Computed values

trigonal SnZrS₃Se [#156], lattice parameters set to TiSnS₃Se values / rev-vdW-DF2 / mean distance to the closest neighbouring atom: 2.571 Å / average distance from the Zr site to its 6 nearest neighbors: 2.604 Å
tetragonal lutetium nickel borocarbide [#139], +1.5% uniaxial deformation along [110], cell otherwise fixed / GGA-PBEsol / mean distance to the closest neighbouring atom: 1.839 Å / d_min(Lu–first shell): 2.426 Å / d_max from Lu to its first coordination shell: 2.463 Å
InSbSe₂Te, nanosheet, lattice parameters set to BiSbSe₂Te values / GGA-PBE / mean distance to the closest neighbouring atom: 2.856 Å / thickness excluding van der Waals radii: 6.752 Å / average distance from the In site to its 3 nearest neighbors: 2.735 Å
orthorhombic Ti₃HfSi₈ [#38], sheared by +4.5% between the [100] and [010] axes / r2SCAN meta-GGA / mean distance to the closest neighbouring atom: 2.462 Å / d_min(Ti–first shell): 2.528 Å / d_max from Ti to its first coordination shell: 2.936 Å